DFT results

Formula  Symmetry  System  Functional  Remark  Result
CaTaO2N (calcium tantalum oxynitride)  Pmc2_1, No. 26  -  r2SCAN+rVV10  -  formation energy per atom -2.73 eV atom⁻¹
CaHf2N3  Pnma  (102) surface  r2SCAN  -  surface energy σ 1.35 J/m2
SiTa2V3(10-10) surface  P6_3/mmc, No. 194  -  r2SCAN  -  surface energy σ 2.64 J/m2
Li2NiSn2  I4_1/amd, No. 141  -  r2SCAN  -  crystallographic density Dx 5.73 g/cc; energy above the convex hull of competing phases -2 meV atom⁻¹; cohesive energy (E_coh) 3.20 eV atom⁻¹; Fermi-level density of states 0.38 per eV per atom
B10Ni19Y3  C2/m, No. 12  -  r2SCAN  -  average volume per atom 10.1 Å^3/atom
B1 titanium monocarbide  -  -  RPA on RPBE's orbitals, for r2SCAN's lowest face  -  RPA surface energy 2.05 J/m2
HgMnCl4  P2/m  -  r2SCAN+rVV10  -  average volume per atom 24.1 Å^3/atom
F6ORa4  P4_2/nmc, No. 137  -  r2SCAN  -  crystallographic density Dx 6.60 g/cc; energy above the convex hull of competing phases 27 meV atom⁻¹; cohesive energy (E_coh) 5.03 eV atom⁻¹
GaIn24S48Sc7  R3, No. 146  -  r2SCANh  -  average volume per atom 21.8 Å^3/atom
Pt3S8Ta2  Pbam, No. 55  -  HSE06  -  calculated band gap 1.14 eV
AsCsSe3  P2_1, No. 4  -  an optimally tuned hybrid with spin-orbit coupling  -  calculated band gap 2.53 eV
Ag3LiO2  Ibam, No. 72  -  an optimally tuned hybrid (PBE-based)  -  tuned short-range Hartree–Fock exchange fraction 15.9 %; WF spread Ω for the orbital used to tune the hybrid 1.29 Å²
GeNdRh2Si  P4/mmm, No. 123  -  r2SCAN  -  average volume per atom 17.5 Å^3/atom
Rh4Si5  P2_1/m, No. 11  -  revTPSS  -  average volume per atom 13.9 Å^3/atom
GeLa5Sn2(120) surface  Pbam, No. 55  -  r2SCAN+rVV10  -  surface energy σ 1.03 J/m2
AsCuGeTe  R3m, No. 160  -  r2SCAN  -  formation energy per atom -0.05 eV atom⁻¹
RbAlO2  Fd-3m  -  r2SCAN+rVV10  -  DOS effective mass of electrons mde 0.39 m_e; hole density-of-states effective mass 10.68 m_e; closest approach in energy of the next band to the lowest conduction band in the vicinity of the CBM 2.71 eV; m*e along the lightest axis 0.40 m_e; electron effective mass in the heaviest direction 0.40 m_e; splitting between the spin-up and spin-down conduction band minima 0.00 eV
GaMn3V2  P-3m1, No. 164  -  r2SCAN  -  average volume per atom 13.6 Å^3/atom
AgAl16Cu15S8Se24  P1, No. 1  -  B3LYP  -  average volume per atom 22.2 Å^3/atom
Ge3LaSc(0001) surface  P6_3/mmc, No. 194  -  RPBE  -  O adsorption energy (RPBE) -1.716 eV
ScGe3  Cmcm  -  r2SCAN  -  bulk modulus B 86 GPa
InRb3Sb2(010) surface  Ibam, No. 72  -  r2SCAN+rVV10  -  surface energy σ 0.21 J/m2
In3MgSc5  P6_3/mcm, No. 193  -  r2SCAN  the magnetic order is undecided  magnetic moment per atom 0.00 μ_B/atom
BaCaF7Ga(001) surface  P2/c, No. 13  -  r2SCAN  -  surface energy σ 0.34 J/m2
Ba2PtAu  Amm2  -  r2SCAN  -  formation energy per atom -0.83 eV atom⁻¹
Ag3SF  R3  -  r2SCAN  -  average volume per atom 19.3 Å^3/atom
ScAuSi  P-6m2  (10-12) surface  r2SCAN  -  surface energy σ 1.42 J/m2
As2Mn3  C2/m, No. 12  -  r2SCAN  -  modulus of rigidity (G) 38 GPa; Young's modulus E 95 GPa
CaNi2Ge2  I4/mmm  -  r2SCAN, from the Fermi surface  -  average plasma frequency ωp 5.27 eV
Cs2Te6Th3(001) surface  C2/m, No. 12  -  r2SCAN+rVV10  -  electron work function 0.75 eV
MoNi4  I4/m, No. 87  -  r2SCAN  -  bulk modulus B 249 GPa
As2Se2Te  C2/m, No. 12  -  r2SCAN  -  magnetic moment per atom 0.00 μ_B/atom